Computed values

MoCp2Cl2 adsorbed on Mo(110) precovered with 11.4 Si per nm², lateral cell area: 1.75 nm² / r²SCAN+rVV10//rev-vdW-DF2 (remark: the same calculation in rev-vdW-DF2 missed its lab check on clean surfaces; the surface itself rearranges; an adsorbed state may be short-lived; it may split as it lands; the clean surface was searched harder than the layer; it binds differently on the clean surface) / ΔE_ads relative to the clean surface (positive = weaker adsorption) 2.13 eV
amorphous In-Ga-O with In:Ga = 1:1, O atom (bonded to 1 In and 2 Ga; 3.30 Å from the defect) at an O vacancy (charge +2; the missing O was bonded to 2 In and 1 Ga; nearest metals In at 2.1 Å, In at 2.7 Å, Ga at 3.0 Å, Ga at 3.0 Å and Ga at 3.2 Å) / HSE06 on r²SCAN geometries (remark: such values missed their lab check; a learned potential made the glass; includes a lasting rearrangement of the glass) / ¹⁷O quadrupole coupling C_Q (eQV_zz/h) 5.77 MHz
near-interface Si vacancy bearing 2 H atoms in the Si₄O₅N₂/Si(001) stack, d_int = 3.4 Å (in Si, from interface #1) / HSE06 (remark: one site in one model; this method missed its lab check) / trap energy E_T − E_V for the 0/-1 transition, referenced to the Si valence band 0.93 eV
galena (PbS) [Fm-3m, no. 225], point defect Mnᵢ / r²SCAN+rVV10 / shortest Mn–S bond length, q = +2 2.42 Å
amorphous 5:1:6 indium-gallium-zinc oxide, Zn atom (bonded to 4 O at 1.94 to 1.99 Å) (the higher in coupling of 2 such), quenched, defect-free, sample ID 7 / r2SCAN (remark: such values missed their lab check; a learned potential made the glass) / C_Q(⁶⁷Zn) 20.5 MHz / electric field gradient asymmetry parameter 0.43
hydroxylated α-Al₂O₃(0001) (15.3 bridging OH/nm²), band of the Si-O stretch of O bonded to two Al and Si (mixed with the bend of OH bonded to two Al; skeletal bend at Si bonded to three C and O; one mode per cell) at the reacting site before the step O-SiMe3* + Al2Me6 → O-Al2Me5* + SiMe4 (earlier: SiMe3(NMe2) binds at O-H and loses NMe2 as HNMe2), A_cell = 1.4 nm² / rev-vdW-DF2 (remark: not checked against measurements) / infrared intensity I_⊥ (per cell, field perpendicular to the surface plane) 66 km/mol
Ru(acac)2(CO)₂* → Ru(acac)(CO)₂* + acac* step on Ru(0001) with 5.7 CO per 100 Å² preadsorbed, 1.59 nm² cell, acac: acetylacetonate / harmonic transition-state theory on RPBE//rev-vdW-DF2 (remark: a lower path may have been missed; any barrier to entering the layer is left out; DFT didn't follow the whole path; may be too fast, as any rise to the separated fragments isn't counted) / log10 of the probability of reaction per impinging gas molecule at 300 °C, provided the layer does not block it -33.6
monoclinic HfO₂ [P2₁/c, no. 14], Cuᵢ–N_O complex, charge +1, spin 1/2, on the O site with 3 Hf at a mean 2.08 Å, about C1 symmetry, nucleus: O with 1 Cu at 1.95 Å and 3 Hf at 2.15 to 2.19 Å, 1.95 Å from the atom with the most spin, mean of 2 alike / HSE06 / oxygen-17 hyperfine interaction tensor eigenvalue closest to zero -31.0 MHz / ¹⁷O principal hyperfine coupling constant (middle by magnitude) -31.3 MHz / ¹⁷O A-tensor eigenvalue of largest magnitude -83.8 MHz / A_iso^core(¹⁷O) 14.1 MHz
bare Si(111), with adatoms and rest atoms (2×2), C atom (in C2H6Al; bonded to 3 H and Al; one of 2 alike) of reacted AlMe3 (split into C2H6Al (on Si) and CH3 (on Si)), coverage 0.65 per nm² / r²SCAN ΔSCF on r²SCAN+rVV10 geometries (remark: its lab check passed, but had no case like this; the real surface's full reconstruction is left out; other products may be lower) / C 1s core-level binding energy (CLBE, from the surface's pre-adsorption vacuum level, aligned to one measured peak) 287.54 eV
bare Rh(111), ordered monolayer of the phosphonic acid C10H6F17O3P (R-PO(OH)2 → RPO3* + H2, R = 1H,1H,2H,2H-perfluorodecyl), 2.3 molecules per nm², 1 per cell / optB88-vdW on rev-vdW-DF2 geometries (remark: not checked against measurements; noisy by about 0.05 eV) / work function of the bare surface 5.47 eV
a Ga dangling bond (backed by three N) with added SH near the interface of SiO2 on the polar faces of GaN, 0.7 Å into the GaN from interface 1, the Ga face, (0001), of GaN against SiO2 / HISS (remark: one site in one model; the site was built around H, so may be tight; a lower structure may be missing; a nearby site is lower; a lower state of another sort isn't counted; its depth differs with its charge; not checked against measurements) / binding energy (positive if bound) relative to a free SH radical, charge +1 before and after 0.63 eV
the reaction CHC* → CH* + C* on Al-terminated D023-ZrAl3(110) / rev-vdW-DF2 (remark: this method missed its lab check; the saddle has no imaginary mode on a rigid slab) / activation energy (E_a) relative to the adsorbed reactant state 1.23 eV
clean rutile SnO₂(110) slab, ordered monolayer of the carboxylic acid C8H8O2 (R-COOH → RCOO* + H*, R = benzyl, H* on a surface anion), coverage 3.11 molecules nm⁻², 2 per surface cell / BEEF-vdW on rev-vdW-DF2 geometries (remark: not checked against measurements; sensitive to the slab's thickness) / reaction energy per molecule relative to the uncoated surface and gas-phase molecules (negative = favorable) -2.37 eV
TiSi [Pnma, no. 62], Ti randomly substituted for Si, 3.1 per 100 lattice sites, i.e. 6% of the Si sublattice, ferromagnetic initialization / PBEsol (remark: relaxed without spin) / closest Si···Si contact 2.35 Å / shortest Si–Ti distance 2.44 Å / closest Ti···Ti contact 2.52 Å
interstitial O in non-crystalline Ga-Zn oxide of metal ratio Ga:Zn = 2:1, at a site where it rests at charge 0 as a peroxide ion, with O bonded to Ga at 1.95 Å, Zn at 2.03 Å, Ga at 2.03 Å, and O bonded to Ga at 1.99 Å, Zn at 2.22 Å, Fermi level at the conduction band minimum, against ½O2 / r2SCAN (remark: a learned potential made the glass; not checked against measurements, and a related check on crystals missed; one site in one model; includes a lasting rearrangement of the glass) / energy required to form the defect in charge state -2 -1.73 eV
amorphous 1:1:4 indium-gallium-zinc oxide, O atom (bonded to 2 In and 2 Zn at 1.93 to 2.52 Å), quenched, defect-free, sample ID 6 / r2SCAN (remark: such values missed their lab check; a learned potential made the glass) / ¹⁷O quadrupole coupling C_Q (eQV_zz/h) 2.17 MHz / electric field gradient asymmetry parameter 0.28